low quartz (SiO<sub>2</sub>), carbon–fluorine defect pair (C<sub>Si</sub>–F<sub>O</sub>), charge -1, C1 symmetry, local vibrational mode: the highest of 3, in a phonon gap | r2SCAN meta-GGA (remark: its lab check passed, but had no case like this) | ¹²C→¹³C isotope shift of the harmonic frequency for the defect's C atom: -4.4 cm-1
m-HfO<sub>2</sub>, aluminum–hydrogen defect pair (Al<sub>Hf</sub>–H<sub>i</sub>), charge -2, C1 symmetry, local vibrational mode: the 2nd highest of 3 | r2SCAN meta-GGA | H→D isotope shift of the defect's harmonic vibrational frequency: -360.3 cm-1 | harmonic isotopic frequency ratio ω_H/ω<sub>D</sub> (D substituted for the H atom of the defect): 1.378
4H-SiC, silicon interstitial (Si<sub>i</sub>), 4H polytype, charge -2, C1 symmetry, local vibrational mode: the 4th highest of 4 found about its light atoms, mostly of atoms other than the defect's Si, in a phonon gap | r2SCAN meta-GGA (remark: its lab check passed, but had no case like this; further local modes may be missing) | isotopic shift Δν in the harmonic approximation (³⁰Si relative to ²⁸Si at the Si atom of the defect): -1.1 cm-1
diamond cubic Si in Fd-3m, N on Si's site next to Zn on Si's site, charge -1, C3v symmetry, local vibrational mode: the only one, 2-fold degenerate | r2SCAN meta-GGA | harmonic ¹⁴N → ¹⁵N isotope shift for the defect N atom: -16.6 cm-1